Relaxed structures from a DFT study of interstitial Cu at the coherent twin boundary on (111) in BP (F-43m); a rotation twin

They can include metastable forms, forms that only their symmetry keeps from distorting, and reference structures, such as a clean host or a free molecule. Many lattices were held, and may come from another functional. Learned potentials proposed many of the starting structures, and made any amorphous part.

A periodic cell with the fault and a point defect at one site (168 B, 1 Cu and 168 P atoms, charge +1), relaxed in r2SCAN:
337
Lattice="9.6139 -5.5506 0 0 11.1011 0 0 0 36.678" pbc="T T T"
P 4.807 -2.776 1.925
P 8.012 -2.776 1.925
P 0 0 1.926
P 3.205 0 1.925
P 6.409 -0.001 1.925
P 1.603 2.775 1.925
P 4.807 2.775 1.925
P 8.012 2.775 1.926
P 0 5.55 1.925
P 3.204 5.55 1.925
P 6.409 5.55 1.926
P 1.602 8.325 1.925
B 6.409 -3.7 2.579
B 1.603 -0.925 2.579
B 4.807 -0.926 2.579
B 8.012 -0.927 2.578
B 6.409 1.849 2.579
B 0.001 1.85 2.579
B 3.206 1.85 2.578
B 1.603 4.625 2.579
B 4.807 4.625 2.579
B 8.012 4.625 2.58
B 0 7.4 2.579
B 3.204 7.401 2.579
P 6.408 -3.7 4.538
P 1.604 -0.925 4.538
P 4.807 -0.926 4.539
P 8.012 -0.928 4.538
P 6.409 1.848 4.538
P 0.002 1.851 4.538
P 3.206 1.851 4.538
P 1.603 4.625 4.539
P 4.805 4.625 4.538
P 8.012 4.625 4.541
P 0.001 7.398 4.538
P 3.203 7.401 4.538
B 8.012 -4.623 5.19
B 3.206 -1.85 5.194
B 6.409 -1.85 5.194
B 1.605 0.926 5.19
B 4.807 0.923 5.194
B 8.012 0.921 5.19
B 0.001 3.701 5.194
B 3.204 3.7 5.194
B 6.407 3.698 5.19
B 1.603 6.474 5.194
B 4.805 6.477 5.19
B 0.003 9.249 5.191
P 8.012 -4.619 7.148
P 1.61 0.929 7.148
P 8.012 0.916 7.148
P 6.403 3.696 7.148
P 4.8 6.479 7.148
P 0.007 9.247 7.148
P 3.208 -1.85 7.154
P 6.408 -1.848 7.154
P 4.806 0.922 7.154
P 0.002 3.702 7.154
P 3.202 3.7 7.154
P 1.604 6.472 7.154
B 4.808 -2.775 7.815
B 8.012 -2.768 7.808
B 0.004 0.002 7.785
B 3.205 -0.002 7.815
B 6.408 0 7.815
B 1.602 2.776 7.815
B 4.8 2.771 7.808
B 8.012 2.771 7.785
B 3.205 5.549 7.815
B 0.002 5.55 7.815
B 6.406 5.552 7.784
B 1.61 8.321 7.808
P 4.806 -2.768 9.804
P 8.012 -2.735 9.791
P 0.061 0.035 9.752
P 3.212 -0.003 9.804
P 6.404 -0.005 9.804
P 8.012 2.705 9.752
P 1.604 2.782 9.804
P 4.773 2.755 9.792
P 0.006 5.546 9.804
P 3.198 5.547 9.804
P 6.349 5.586 9.752
P 1.638 8.305 9.792
B 8.012 -4.544 10.439
B 6.339 3.659 10.44
B 0.071 9.209 10.44
B 3.212 -1.847 10.472
B 6.403 -1.846 10.472
B 1.628 0.94 10.474
B 4.806 0.917 10.472
B 8.012 0.895 10.474
B 0.007 3.705 10.472
B 3.198 3.703 10.472
B 1.604 6.468 10.472
B 4.781 6.49 10.474
Cu 8.013 4.626 11.146
P 3.216 -1.852 12.435
P 6.406 -1.84 12.435
P 1.606 0.927 12.435
P 4.8 0.917 12.435
P 8.012 0.921 12.435
P 0.004 3.711 12.435
P 3.194 3.698 12.435
P 1.61 6.467 12.435
P 4.803 6.478 12.435
P 8.012 -4.551 12.488
P 6.346 3.664 12.488
P 0.064 9.214 12.488
B 6.387 -3.681 13.106
B 1.631 -0.915 13.106
B 4.807 -0.925 13.095
B 8.012 -0.926 13.094
B 6.404 1.821 13.106
B 0.022 1.87 13.106
B 3.205 1.851 13.095
B 1.603 4.626 13.095
B 4.779 4.635 13.106
B 0.006 7.372 13.106
B 3.204 7.401 13.094
B 8.012 4.625 13.188
P 6.404 -3.695 15.068
P 1.609 -0.922 15.068
P 4.807 -0.925 15.06
P 8.012 -0.925 15.06
P 6.408 1.843 15.068
P 0.005 1.856 15.068
P 3.205 1.851 15.06
P 1.602 4.626 15.06
P 4.8 4.628 15.068
P 8.012 4.626 15.106
P 0.002 7.394 15.069
P 3.205 7.401 15.059
B 4.803 -2.772 15.717
B 8.011 -2.773 15.714
B 0.007 0.005 15.722
B 3.209 0.003 15.717
B 6.409 -0.004 15.717
B 1.606 2.778 15.717
B 4.805 2.775 15.714
B 8.011 2.767 15.723
B 0 5.546 15.717
B 3.201 5.553 15.717
B 6.402 5.555 15.722
B 1.604 8.325 15.714
P 4.805 -2.774 17.679
P 8.011 -2.774 17.677
P 0.003 0.002 17.683
P 3.206 0.002 17.679
P 6.409 -0.002 17.679
P 1.604 2.777 17.679
P 4.806 2.776 17.677
P 8.011 2.772 17.683
P 0 5.549 17.679
P 3.203 5.552 17.679
P 6.406 5.553 17.683
P 1.603 8.326 17.677
B 8.011 -4.624 18.329
B 6.409 -1.851 18.33
B 3.204 -1.849 18.33
B 1.605 0.927 18.331
B 4.808 0.926 18.33
B 8.011 0.922 18.332
B 0 3.7 18.33
B 3.205 3.702 18.33
B 6.408 3.7 18.329
B 1.601 6.476 18.33
B 4.804 6.478 18.332
B 0.001 9.251 18.329
P 8.011 -4.624 20.292
P 3.204 -1.849 20.292
P 6.409 -1.85 20.292
P 1.603 0.926 20.293
P 4.807 0.926 20.292
P 8.011 0.925 20.293
P 0 3.7 20.292
P 3.205 3.701 20.292
P 6.408 3.701 20.292
P 1.601 6.476 20.292
P 4.806 6.477 20.293
P 0 9.251 20.292
B 6.408 -3.7 20.943
B 1.602 -0.924 20.943
B 4.807 -0.924 20.942
B 8.011 -0.925 20.943
B 0 1.851 20.943
B 3.205 1.851 20.943
B 6.409 1.851 20.943
B 1.602 4.626 20.942
B 4.806 4.626 20.943
B 8.011 4.626 20.942
B -0.001 7.401 20.943
B 3.203 7.402 20.943
P 6.409 -3.7 22.904
P 1.602 -0.924 22.904
P 4.807 -0.924 22.903
P 8.011 -0.925 22.904
P 0 1.851 22.904
P 3.204 1.851 22.904
P 6.409 1.851 22.904
P 1.602 4.626 22.903
P 4.806 4.626 22.904
P 8.011 4.626 22.903
P -0.001 7.402 22.904
P 3.204 7.402 22.904
B 4.806 -2.774 23.555
B 8.011 -2.775 23.555
B -0.001 0.001 23.555
B 3.204 0.001 23.555
B 6.409 0.001 23.555
B 1.602 2.776 23.555
B 4.806 2.776 23.555
B 8.011 2.776 23.555
B -0.001 5.551 23.555
B 3.204 5.551 23.555
B 6.409 5.551 23.555
B 1.602 8.327 23.555
P 4.806 -2.774 25.514
P 8.011 -2.774 25.514
P -0.001 0.001 25.514
P 3.204 0.001 25.514
P 6.409 0.001 25.514
P 1.602 2.776 25.514
P 4.806 2.776 25.514
P 8.011 2.776 25.514
P -0.001 5.551 25.514
P 3.204 5.551 25.514
P 6.409 5.551 25.514
P 1.602 8.327 25.514
B 8.011 -4.625 26.167
B 3.204 -1.849 26.167
B 6.409 -1.849 26.167
B 1.602 0.926 26.167
B 4.806 0.926 26.167
B 8.011 0.926 26.167
B -0.001 3.701 26.167
B 3.204 3.701 26.167
B 6.408 3.701 26.167
B 1.602 6.476 26.167
B 4.806 6.477 26.167
B -0.001 9.252 26.167
P 8.011 -4.625 28.151
P 3.204 -1.849 28.151
P 6.408 -1.849 28.151
P 1.601 0.926 28.151
P 4.806 0.926 28.151
P 8.011 0.926 28.151
P -0.001 3.701 28.151
P 3.204 3.701 28.151
P 6.408 3.701 28.151
P 1.602 6.476 28.151
P 4.806 6.477 28.151
P -0.001 9.252 28.151
B 4.806 -2.774 28.808
B 8.011 -2.774 28.808
B -0.001 0.001 28.808
B 3.204 0.001 28.808
B 6.409 0.001 28.808
B 1.602 2.776 28.808
B 4.806 2.776 28.808
B 8.011 2.776 28.808
B -0.001 5.551 28.808
B 3.204 5.551 28.808
B 6.409 5.551 28.808
B 1.602 8.327 28.808
P 4.806 -2.775 30.766
P 8.011 -2.775 30.766
P -0.001 0.001 30.766
P 3.204 0.001 30.766
P 6.408 0.001 30.766
P 1.602 2.776 30.766
P 4.806 2.776 30.766
P 8.011 2.776 30.766
P -0.001 5.551 30.766
P 3.204 5.551 30.766
P 6.409 5.551 30.766
P 1.602 8.326 30.766
B 6.409 -3.7 31.418
B 1.602 -0.925 31.418
B 4.806 -0.925 31.418
B 8.011 -0.925 31.418
B -0.001 1.851 31.418
B 3.204 1.851 31.418
B 6.409 1.851 31.418
B 1.602 4.626 31.418
B 4.806 4.626 31.418
B 8.011 4.626 31.418
B -0.001 7.401 31.418
B 3.204 7.401 31.418
P 6.409 -3.7 33.378
P 1.602 -0.925 33.378
P 4.806 -0.925 33.378
P 8.011 -0.925 33.378
P 0 1.85 33.378
P 3.204 1.85 33.378
P 6.409 1.85 33.378
P 1.602 4.626 33.378
P 4.807 4.626 33.378
P 8.011 4.626 33.378
P -0.001 7.401 33.378
P 3.204 7.401 33.378
B 8.011 -4.625 34.031
B 3.204 -1.85 34.03
B 6.409 -1.85 34.03
B 1.602 0.925 34.031
B 4.807 0.925 34.031
B 8.011 0.925 34.031
B 0 3.7 34.03
B 3.204 3.701 34.03
B 6.409 3.7 34.031
B 1.602 6.476 34.03
B 4.807 6.476 34.031
B 0 9.251 34.031
P 8.011 -4.626 35.991
P 3.204 -1.85 35.99
P 6.409 -1.851 35.99
P 1.602 0.925 35.991
P 4.807 0.925 35.991
P 8.011 0.925 35.991
P 0 3.7 35.99
P 3.205 3.7 35.99
P 6.409 3.7 35.991
P 1.602 6.475 35.99
P 4.807 6.476 35.991
P 0 9.251 35.991
B 4.807 -2.775 36.643
B 8.012 -2.776 36.643
B 0 0 36.644
B 3.205 0 36.643
B 6.409 0 36.643
B 1.603 2.775 36.643
B 4.807 2.775 36.643
B 8.011 2.775 36.644
B 0 5.55 36.643
B 3.205 5.55 36.643
B 6.409 5.55 36.644
B 1.602 8.326 36.643

A periodic cell with the fault and a point defect at one site (168 B, 1 Cu and 168 P atoms, charge +1), relaxed in r2SCAN:
337
Lattice="9.6139 -5.5506 0 0 11.1011 0 0 0 36.678" pbc="T T T"
P 4.813 -2.774 1.931
P 8.005 -2.773 1.93
P 3.24 0.019 1.918
P 6.408 -0.009 1.931
P 0 0.07 1.881
P 7.949 2.737 1.881
P 1.608 2.778 1.931
P 4.8 2.777 1.931
P -0.001 5.508 1.917
P 3.205 5.541 1.93
P 6.373 5.569 1.917
P 1.665 8.288 1.881
B 6.408 -3.695 2.593
B 1.675 -0.885 2.562
B 4.814 -0.93 2.593
B 8.005 -0.932 2.593
B 6.383 1.833 2.597
B 0 1.878 2.597
B 3.206 1.856 2.593
B 1.608 4.619 2.594
B 4.799 4.621 2.593
B 7.939 4.665 2.561
B 0 7.315 2.562
B 3.231 7.384 2.597
Cu 0 9.249 3.25
P 6.402 -3.695 4.559
P 1.666 -0.891 4.611
P 4.817 -0.925 4.559
P 8.008 -0.938 4.559
P 6.405 1.846 4.56
P 0 1.852 4.56
P 3.211 1.856 4.559
P 1.605 4.613 4.559
P 4.796 4.625 4.559
P 7.948 4.66 4.61
P 0 7.325 4.611
P 3.208 7.396 4.56
B 8.006 -4.599 5.23
B 3.232 -1.862 5.231
B 6.409 -1.853 5.219
B 4.806 0.922 5.219
B 7.989 0.903 5.231
B 1.608 0.951 5.23
B -0.001 3.699 5.219
B 3.204 3.698 5.219
B 6.382 3.689 5.23
B 1.624 6.454 5.231
B 4.808 6.473 5.219
B 0 9.248 5.305
P 8.01 -4.621 7.191
P 3.212 -1.855 7.191
P 6.409 -1.853 7.183
P 1.604 0.93 7.191
P 4.807 0.923 7.183
P 8.006 0.918 7.191
P 0 3.698 7.183
P 3.204 3.698 7.183
P 6.402 3.696 7.191
P 1.608 6.468 7.191
P 4.807 6.473 7.183
P 0 9.248 7.225
B 8.012 -2.773 7.841
B 0 0.006 7.845
B 3.206 -0.002 7.838
B 6.405 -0.005 7.842
B 1.602 2.778 7.841
B 4.803 2.771 7.841
B 8.005 2.769 7.846
B 0 5.547 7.838
B 3.209 5.546 7.841
B 6.408 5.549 7.838
B 1.61 8.319 7.846
B 4.811 8.321 7.841
P 8.013 -2.775 9.826
P 0.001 0.002 9.829
P 3.206 -0.002 9.824
P 6.408 -0.003 9.826
P 1.603 2.776 9.826
P 4.806 2.772 9.826
P 8.009 2.771 9.83
P 0.001 5.548 9.824
P 3.207 5.547 9.826
P 6.41 5.549 9.824
P 1.606 8.322 9.83
P 4.81 8.323 9.826
B 8.011 -4.626 10.482
B 3.208 -1.852 10.482
B 6.41 -1.852 10.483
B 1.605 0.925 10.482
B 4.807 0.923 10.482
B 8.012 0.921 10.482
B 0.001 3.699 10.482
B 3.206 3.698 10.483
B 6.408 3.699 10.482
B 1.604 6.472 10.482
B 4.809 6.473 10.482
B 0.001 9.249 10.481
P 8.013 -4.626 12.44
P 3.207 -1.852 12.441
P 6.411 -1.852 12.441
P 1.604 0.924 12.441
P 4.808 0.923 12.441
P 8.013 0.923 12.441
P 0.002 3.699 12.441
P 3.206 3.699 12.441
P 6.41 3.699 12.441
P 1.604 6.473 12.441
P 4.809 6.474 12.441
P 0.001 9.249 12.44
B 6.411 -3.702 13.092
B 1.604 -0.926 13.09
B 4.809 -0.927 13.092
B 8.013 -0.927 13.092
B 0.002 1.849 13.091
B 3.206 1.849 13.092
B 6.411 1.849 13.091
B 1.604 4.624 13.092
B 4.808 4.624 13.092
B 8.013 4.624 13.091
B 0.002 7.399 13.09
B 3.206 7.399 13.091
P 6.411 -3.701 15.053
P 1.604 -0.925 15.052
P 4.809 -0.925 15.053
P 8.014 -0.926 15.053
P 0.002 1.85 15.052
P 3.207 1.85 15.053
P 6.411 1.85 15.052
P 1.604 4.625 15.053
P 4.809 4.625 15.053
P 8.014 4.625 15.052
P 0.002 7.4 15.052
P 3.207 7.4 15.052
B 4.809 -2.776 15.704
B 8.014 -2.776 15.704
B 0.002 0 15.703
B 3.206 0 15.704
B 6.411 0 15.704
B 1.604 2.775 15.704
B 4.809 2.775 15.704
B 8.014 2.775 15.703
B 0.002 5.55 15.704
B 3.207 5.55 15.704
B 6.411 5.55 15.704
B 1.604 8.326 15.703
P 4.809 -2.774 17.665
P 8.014 -2.775 17.665
P 0.002 0.001 17.665
P 3.207 0.001 17.665
P 6.411 0.001 17.665
P 1.605 2.776 17.665
P 4.809 2.776 17.665
P 8.014 2.776 17.665
P 0.002 5.551 17.665
P 3.207 5.551 17.665
P 6.411 5.551 17.665
P 1.604 8.327 17.665
B 8.014 -4.625 18.316
B 3.207 -1.849 18.316
B 6.411 -1.849 18.316
B 1.604 0.926 18.316
B 4.809 0.926 18.316
B 8.014 0.926 18.316
B 0.002 3.701 18.316
B 3.207 3.701 18.316
B 6.412 3.701 18.316
B 1.604 6.477 18.316
B 4.809 6.477 18.316
B 0.002 9.252 18.316
P 8.014 -4.624 20.277
P 3.207 -1.849 20.277
P 6.411 -1.849 20.277
P 1.604 0.927 20.277
P 4.809 0.926 20.277
P 8.014 0.926 20.277
P 0.002 3.702 20.277
P 3.207 3.702 20.277
P 6.412 3.702 20.277
P 1.605 6.477 20.277
P 4.809 6.477 20.277
P 0.002 9.252 20.277
B 6.411 -3.699 20.929
B 1.604 -0.923 20.929
B 4.809 -0.924 20.929
B 8.013 -0.924 20.929
B 0.002 1.852 20.929
B 3.207 1.852 20.929
B 6.411 1.851 20.929
B 1.604 4.627 20.929
B 4.809 4.627 20.929
B 8.014 4.627 20.929
B 0.002 7.402 20.929
B 3.207 7.402 20.929
P 6.411 -3.699 22.89
P 1.604 -0.924 22.89
P 4.809 -0.924 22.89
P 8.013 -0.924 22.89
P 0.002 1.852 22.89
P 3.206 1.852 22.89
P 6.411 1.851 22.89
P 1.604 4.627 22.89
P 4.809 4.627 22.89
P 8.013 4.627 22.89
P 0.002 7.402 22.89
P 3.206 7.402 22.89
B 4.809 -2.774 23.542
B 8.013 -2.774 23.542
B 0.001 0.001 23.542
B 3.206 0.001 23.542
B 6.411 0.001 23.542
B 1.604 2.777 23.542
B 4.809 2.777 23.542
B 8.013 2.776 23.542
B 0.002 5.552 23.542
B 3.206 5.552 23.542
B 6.411 5.552 23.542
B 1.604 8.327 23.542
P 4.808 -2.774 25.501
P 8.013 -2.774 25.501
P 0.001 0.001 25.501
P 3.206 0.001 25.501
P 6.411 0.001 25.501
P 1.604 2.777 25.501
P 4.808 2.777 25.501
P 8.013 2.776 25.501
P 0.001 5.552 25.501
P 3.206 5.552 25.501
P 6.41 5.552 25.501
P 1.604 8.327 25.501
B 8.013 -4.624 26.155
B 3.206 -1.849 26.155
B 6.41 -1.849 26.155
B 1.604 0.926 26.155
B 4.808 0.926 26.155
B 8.013 0.926 26.155
B 0.001 3.702 26.155
B 3.206 3.702 26.155
B 6.41 3.702 26.155
B 1.603 6.477 26.155
B 4.808 6.477 26.155
B 0.001 9.252 26.155
P 8.012 -4.625 28.139
P 3.205 -1.849 28.139
P 6.41 -1.85 28.139
P 1.603 0.926 28.139
P 4.808 0.926 28.139
P 8.012 0.926 28.139
P 0.001 3.701 28.139
P 3.205 3.701 28.139
P 6.41 3.701 28.139
P 1.603 6.476 28.139
P 4.807 6.476 28.139
P 0.001 9.252 28.139
B 4.808 -2.775 28.797
B 8.012 -2.775 28.797
B 0.001 0 28.797
B 3.206 0.001 28.797
B 6.41 0.001 28.797
B 1.603 2.776 28.797
B 4.808 2.776 28.797
B 8.012 2.776 28.797
B 0.001 5.551 28.797
B 3.205 5.551 28.797
B 6.41 5.551 28.797
B 1.603 8.327 28.797
P 4.807 -2.775 30.754
P 8.012 -2.776 30.754
P 0.001 0 30.754
P 3.205 0.001 30.755
P 6.41 0 30.754
P 1.603 2.775 30.754
P 4.808 2.776 30.754
P 8.012 2.776 30.754
P 0 5.55 30.755
P 3.205 5.551 30.754
P 6.409 5.551 30.754
P 1.603 8.326 30.754
B 6.409 -3.7 31.407
B 1.603 -0.925 31.408
B 4.808 -0.925 31.407
B 8.012 -0.926 31.407
B 0.001 1.85 31.407
B 3.206 1.851 31.407
B 6.41 1.851 31.407
B 1.603 4.625 31.407
B 4.807 4.626 31.407
B 8.012 4.626 31.408
B 0 7.401 31.408
B 3.205 7.401 31.407
P 6.407 -3.7 33.367
P 1.604 -0.925 33.368
P 4.809 -0.924 33.367
P 8.012 -0.928 33.367
P 0 1.849 33.367
P 6.41 1.85 33.367
P 3.207 1.851 33.367
P 1.603 4.623 33.367
P 4.805 4.626 33.367
P 8.011 4.626 33.368
P 0 7.398 33.368
P 3.204 7.4 33.367
B 8.009 -4.624 34.019
B 6.409 -1.851 34.024
B 3.208 -1.849 34.019
B 1.605 0.926 34.019
B 4.809 0.926 34.022
B 8.011 0.921 34.019
B 0 3.698 34.021
B 3.205 3.7 34.024
B 6.407 3.701 34.019
B 1.603 6.472 34.019
B 4.805 6.476 34.021
B 0 9.25 34.021
P 8.005 -4.622 35.977
P 6.409 -1.852 35.986
P 3.212 -1.848 35.978
P 1.609 0.929 35.978
P 4.811 0.926 35.982
P 8.011 0.915 35.978
P 0 3.694 35.982
P 3.205 3.699 35.986
P 6.402 3.702 35.977
P 1.603 6.466 35.978
P 4.803 6.477 35.982
P 0 9.25 35.982
B 4.808 -2.777 36.644
B 8.011 -2.776 36.644
B 0 0.006 36.614
B 3.21 0.002 36.635
B 6.409 -0.003 36.644
B 1.603 2.775 36.644
B 4.806 2.774 36.644
B 8.005 2.77 36.614
B 0 5.542 36.635
B 3.205 5.548 36.644
B 6.403 5.552 36.635
B 1.608 8.321 36.614

A periodic cell with the fault and a point defect at one site (168 B, 1 Cu and 168 P atoms, charge +1), relaxed in r2SCAN:
337
Lattice="9.6139 -5.5506 0 0 11.1011 0 0 0 36.678" pbc="T T T"
P 4.808 -2.776 1.925
P 8.013 -2.776 1.927
P 3.207 -0.001 1.925
P 6.41 0 1.925
P 1.606 2.775 1.927
P 4.811 2.775 1.925
P 8.014 2.772 1.925
P 0.003 5.549 1.925
P 6.412 5.549 1.925
P 3.209 5.55 1.925
P 1.605 8.322 1.925
P 0.003 11.098 1.927
B 6.409 -3.7 2.578
B 4.808 -0.926 2.581
B 8.012 -0.925 2.577
B 0.003 1.849 2.581
B 6.412 1.849 2.582
B 3.21 1.85 2.578
B 1.608 4.626 2.577
B 4.811 4.625 2.581
B 8.014 4.621 2.578
B 0.003 7.398 2.581
B 3.207 7.4 2.583
B 1.605 10.172 2.578
P 4.806 -0.924 4.542
P 8.007 -0.921 4.536
P 0.002 1.849 4.543
P 6.411 1.849 4.544
P 3.215 1.852 4.536
P 1.612 4.63 4.536
P 4.813 4.627 4.541
P 8.013 4.616 4.536
P 0.002 7.395 4.541
P 3.207 7.4 4.545
P 6.404 7.403 4.536
P 1.606 10.167 4.536
B 3.208 -1.853 5.203
B 6.407 -1.848 5.195
B 1.612 0.92 5.173
B 4.811 0.924 5.203
B 8.013 0.925 5.203
B 0.003 3.708 5.172
B 3.212 3.702 5.194
B 6.411 3.698 5.203
B 1.605 6.476 5.203
B 4.808 6.475 5.203
B 8.007 6.47 5.173
B 0.003 9.244 5.194
P 1.672 0.885 7.117
P 0.002 3.778 7.116
P 7.946 6.436 7.117
P 6.376 -1.831 7.154
P 4.816 0.927 7.167
P 8.007 0.928 7.167
P 3.243 3.72 7.154
P 6.411 3.692 7.166
P 1.611 6.479 7.166
P 4.802 6.478 7.167
P 0.002 9.209 7.154
P 3.207 9.242 7.167
B 7.942 -2.735 7.796
B 3.234 -0.017 7.835
B 6.41 0.006 7.831
B 1.677 2.815 7.796
B 4.817 2.772 7.831
B 8.009 2.769 7.831
B 6.385 5.534 7.835
B 0.003 5.581 7.835
B 3.209 5.557 7.831
B 1.61 8.32 7.831
B 4.802 8.323 7.831
B 0.002 11.018 7.796
Cu 0.003 1.851 8.442
P 3.212 -0.004 9.823
P 6.406 0.007 9.819
P 4.819 2.775 9.819
P 8.01 2.765 9.819
P 6.406 5.547 9.823
P 0.002 5.556 9.823
P 3.213 5.558 9.819
P 1.609 8.316 9.819
P 4.799 8.326 9.819
P 7.969 -2.751 9.866
P 1.65 2.8 9.866
P 0.003 11.049 9.865
B 6.373 -1.829 10.5
B 1.621 0.914 10.502
B 4.808 0.929 10.483
B 8.01 0.921 10.484
B 0.002 3.718 10.501
B 3.246 3.722 10.5
B 6.416 3.698 10.484
B 1.608 6.471 10.484
B 4.81 6.48 10.484
B 7.998 6.465 10.501
B 0.002 9.205 10.5
B 3.202 9.249 10.483
P 4.809 0.925 12.445
P 8.012 0.924 12.445
P 6.413 3.698 12.445
P 1.606 6.474 12.445
P 4.809 6.476 12.445
P 3.206 9.249 12.445
P 6.403 -1.847 12.456
P 1.609 0.921 12.457
P 0.002 3.704 12.458
P 3.215 3.704 12.456
P 8.01 6.472 12.458
P 0.002 9.241 12.456
B 6.407 -3.7 13.101
B 4.803 -0.923 13.103
B 8.01 -0.924 13.101
B 0.003 1.849 13.098
B 6.411 1.849 13.098
B 3.211 1.851 13.101
B 1.608 4.627 13.101
B 4.815 4.628 13.102
B 8.013 4.62 13.101
B 0.002 7.393 13.102
B 3.207 7.4 13.098
B 1.605 10.171 13.101
P 6.41 -3.701 15.063
P 4.806 -0.925 15.064
P 8.012 -0.925 15.063
P 0.002 1.849 15.061
P 3.208 1.85 15.063
P 6.411 1.849 15.061
P 1.606 4.625 15.063
P 4.811 4.626 15.064
P 8.014 4.623 15.063
P 0.002 7.397 15.064
P 3.206 7.4 15.061
P 1.604 10.173 15.063
B 4.807 -2.776 15.713
B 8.013 -2.776 15.712
B 0.002 -0.002 15.712
B 3.205 -0.001 15.714
B 6.41 0 15.713
B 1.605 2.774 15.712
B 4.81 2.775 15.713
B 8.013 2.773 15.713
B 0.002 5.548 15.714
B 6.412 5.55 15.714
B 3.208 5.55 15.713
B 1.604 8.323 15.713
P 4.808 -2.776 17.675
P 8.013 -2.776 17.675
P 0.002 -0.001 17.675
P 3.206 -0.001 17.676
P 6.411 -0.001 17.675
P 1.604 2.774 17.675
P 4.809 2.774 17.675
P 8.013 2.773 17.675
P 0.002 5.549 17.676
P 3.207 5.55 17.675
P 6.412 5.55 17.676
P 1.604 8.324 17.675
B 8.014 -4.626 18.326
B 3.206 -1.851 18.326
B 6.411 -1.851 18.326
B 1.604 0.924 18.326
B 4.808 0.924 18.326
B 8.013 0.923 18.326
B 0.002 3.699 18.326
B 3.206 3.699 18.326
B 6.411 3.699 18.326
B 1.604 6.474 18.326
B 4.809 6.475 18.326
B 0.001 9.25 18.326
P 8.014 -4.627 20.288
P 3.206 -1.851 20.288
P 6.411 -1.851 20.287
P 1.604 0.924 20.288
P 4.809 0.924 20.288
P 8.013 0.924 20.288
P 0.002 3.699 20.288
P 3.206 3.699 20.287
P 6.411 3.699 20.288
P 1.604 6.474 20.288
P 4.809 6.474 20.288
P 0.002 9.25 20.287
B 6.411 -3.702 20.939
B 1.604 -0.927 20.939
B 4.808 -0.926 20.939
B 8.013 -0.927 20.939
B 0.002 1.849 20.939
B 3.206 1.849 20.939
B 6.411 1.849 20.939
B 1.604 4.624 20.939
B 4.809 4.624 20.939
B 8.013 4.624 20.939
B 0.002 7.399 20.939
B 3.206 7.399 20.939
P 6.411 -3.702 22.9
P 1.604 -0.927 22.9
P 4.808 -0.926 22.9
P 8.013 -0.927 22.9
P 0.002 1.849 22.9
P 3.206 1.849 22.9
P 6.411 1.849 22.9
P 1.604 4.624 22.9
P 4.809 4.624 22.9
P 8.013 4.624 22.9
P 0.002 7.399 22.9
P 3.206 7.399 22.9
B 4.808 -2.777 23.551
B 8.013 -2.777 23.552
B 0.001 -0.002 23.552
B 3.206 -0.001 23.551
B 6.411 -0.001 23.552
B 1.604 2.774 23.552
B 4.809 2.774 23.552
B 8.013 2.774 23.552
B 0.001 5.549 23.551
B 3.206 5.549 23.552
B 6.411 5.549 23.551
B 1.604 8.324 23.552
P 4.809 -2.777 25.511
P 8.013 -2.777 25.511
P 0.002 -0.001 25.511
P 3.206 -0.001 25.511
P 6.411 -0.001 25.511
P 1.604 2.774 25.511
P 4.809 2.774 25.511
P 8.013 2.774 25.511
P 0.002 5.549 25.511
P 3.206 5.549 25.511
P 6.411 5.549 25.511
P 1.604 8.324 25.511
B 8.013 -4.627 26.165
B 3.206 -1.852 26.165
B 6.411 -1.852 26.164
B 1.604 0.924 26.165
B 4.808 0.924 26.165
B 8.013 0.924 26.165
B 0.002 3.699 26.165
B 3.206 3.699 26.165
B 6.411 3.699 26.165
B 1.604 6.474 26.165
B 4.809 6.474 26.165
B 0.002 9.249 26.165
P 8.013 -4.627 28.149
P 3.206 -1.852 28.149
P 6.411 -1.852 28.148
P 1.604 0.924 28.149
P 4.809 0.924 28.149
P 8.013 0.924 28.149
P 0.002 3.699 28.149
P 3.206 3.699 28.149
P 6.411 3.699 28.149
P 1.604 6.474 28.149
P 4.809 6.474 28.149
P 0.002 9.25 28.149
B 4.809 -2.777 28.806
B 8.013 -2.777 28.806
B 0.002 -0.001 28.806
B 3.206 -0.001 28.806
B 6.411 -0.002 28.806
B 1.604 2.774 28.806
B 4.809 2.774 28.806
B 8.013 2.774 28.806
B 0.002 5.549 28.806
B 3.206 5.549 28.806
B 6.411 5.549 28.806
B 1.604 8.324 28.806
P 4.809 -2.777 30.764
P 8.014 -2.777 30.764
P 0.002 -0.002 30.764
P 3.207 -0.002 30.764
P 6.411 -0.002 30.764
P 1.605 2.774 30.764
P 4.809 2.774 30.764
P 8.014 2.774 30.764
P 0.002 5.549 30.764
P 3.207 5.549 30.764
P 6.411 5.549 30.764
P 1.604 8.324 30.764
B 6.412 -3.702 31.417
B 1.604 -0.927 31.417
B 4.809 -0.927 31.417
B 8.014 -0.927 31.417
B 0.002 1.849 31.416
B 3.207 1.849 31.417
B 6.411 1.849 31.416
B 1.604 4.624 31.417
B 4.809 4.624 31.417
B 8.014 4.624 31.417
B 0.002 7.399 31.417
B 3.207 7.399 31.417
P 6.412 -3.702 33.377
P 1.605 -0.927 33.377
P 4.809 -0.927 33.377
P 8.014 -0.927 33.377
P 0.003 1.849 33.376
P 3.207 1.849 33.377
P 6.412 1.849 33.377
P 1.605 4.624 33.377
P 4.809 4.624 33.377
P 8.014 4.624 33.377
P 0.003 7.399 33.377
P 3.207 7.399 33.377
B 8.014 -4.627 34.03
B 3.207 -1.852 34.03
B 6.412 -1.852 34.03
B 1.605 0.924 34.03
B 4.809 0.924 34.03
B 8.014 0.923 34.03
B 0.003 3.698 34.03
B 3.207 3.699 34.03
B 6.412 3.699 34.03
B 1.605 6.474 34.03
B 4.81 6.474 34.03
B 0.003 9.249 34.03
P 8.014 -4.627 35.99
P 3.207 -1.852 35.99
P 6.412 -1.852 35.991
P 1.605 0.924 35.99
P 4.809 0.924 35.99
P 8.014 0.923 35.99
P 0.003 3.699 35.99
P 3.208 3.699 35.991
P 6.412 3.699 35.99
P 1.605 6.474 35.99
P 4.81 6.474 35.99
P 0.003 9.249 35.991
B 4.809 -2.776 36.643
B 8.014 -2.777 36.644
B 0.003 -0.001 36.644
B 3.207 -0.001 36.643
B 6.411 -0.001 36.643
B 1.605 2.774 36.644
B 4.811 2.774 36.643
B 8.014 2.773 36.643
B 0.003 5.549 36.643
B 3.208 5.55 36.643
B 6.412 5.549 36.643
B 1.605 8.323 36.643
